We ran DFT-PBEsol on the orthorhombic RuNi3 (100) surface (No. 59) (8.2 Å thick) and found that its surface energy is 2.3 J/m2. When the orthorhombic WTiO4 (100) surface (No. 44) (6.0 Å thick) is calculated with DFT-PBEsol, the surface energy is 0.6 J/m2. We ran rigid-ion Morse (force field) on the (010) surface of MgZn3O4 (Amm2) (4.0 Å film) and found that its surface energy is 3.0 J/m2. When the antifluorite Li2S (110) surface (10.1 Å thick) is calculated with DFT-PBEsol, the surface energy is 0.6 J/m2. We ran EAM (force field) on the orthorhombic Fe2CoNi (110) surface (No. 47) (6.1 Å thick) and found that its surface energy is 1.6 J/m2. When the cubic Mn (001) surface (No. 225) (14.0 Å thick) is calculated with DFT (LDA) (remark: doubtful: it includes the strain energy of another functional's geometry), the surface energy is 3.9 J/m2. We ran DFT-PBEsol on the hexagonal Cu3Sn (0001) surface (No. 194) (8.6 Å thick) (remark: doubtful: it includes the strain energy of another functional's geometry) and found that its surface energy is 1.2 J/m2. We ran DFT-PBEsol on the (100) surface of Cd2Hg2ZnS5 (Imm2) (8.1 Å film) and found that its surface energy is 0.3 J/m2. We ran DFT-PBE on the orthorhombic SrPb (010) surface (No. 63) (18.6 Å thick) and found that its surface energy is 0.3 J/m2. We ran MEAM (force field) on the dhcp Co (10-10) surface (No. 194) (6.5 Å thick) and found that its surface energy is 2.0 J/m2. When Co (phase not stated) is measured, the mean surface energy is 1.95 J/m² (at melting point). When the (010) surface of CoPtGeSi (Pmc21) (18.1 Å film) is calculated with DFT-r2SCAN, the surface energy is 1.9 J/m2. We ran DFT-PBEsol on the monoclinic ordered CoGe0.5Si0.5 (100) surface (No. 4) (13.6 Å thick) (remark: doubtful: it includes the strain energy of another functional's geometry) and found that its surface energy is 1.8 J/m2.